Computed values

Mn3Pt4Al (space group P4/mmm) by DFT-r2SCAN -> bulk modulus 184 GPa